[r2SCAN meta-GGA] triclinic Al24Pt9Y4 (space group P-1, #2): Y 4d contribution to N(EF) in states per eV per Y atom = 0.41, Pt 5d contribution to N(EF) in states per eV per Pt atom = 0.088, Al 3p contribution to N(EF) in states per eV per Al atom = 0.15
[r2SCAN meta-GGA] rhombohedral ZnAu2PtBa6 (space group R3, #146): Zn 3d orbital occupancy per atom = 10, EF-referenced center of mass of the occupied Zn 3d partial DOS = -7.48 eV
[r2SCAN meta-GGA] UFe4Al8 (space group I4/mmm): interband ε2 at 3 eV = 16, interband ε2 at 5 eV = 12
[r²SCAN+rVV10] K2LaPaSe4 (space group P2/m): Pa 5f orbital occupancy per atom = 1.9, EF-referenced center of mass of the occupied Pa 5f partial DOS = -0.83 eV, Se 4p orbital occupancy per atom = 4.7, EF-referenced center of mass of the occupied Se 4p partial DOS = -3.79 eV
[r2SCAN meta-GGA] tetragonal PdSrSi3 (space group I4mm, #107): C11 = 140 GPa, C12 = 65.2 GPa, C13 = 69.4 GPa, C33 = 153 GPa, C44 = 60.0 GPa, C66 = 43.1 GPa
[r2SCAN meta-GGA] hexagonal InVHfC (space group P63mc, #186): E_f = -0.57 eV/atom
[r²SCAN+rVV10] monoclinic IrBi2S4Br (space group C2/m, #12): energy above hull (E_hull) = 57 meV atom⁻¹, atomization energy per atom = 3.81 eV/atom, calculated density = 7.04 g/cc, DFT+SOC formation energy = -0.444 eV/atom
[r²SCAN+rVV10] orthorhombic CdPmCsTe3 (space group Cmcm, #63): hole effective mass along the a axis = 0.21 m_0, c-axis hole effective mass = 1.4 m_0, hole effective mass along [010] = 1.9 m_0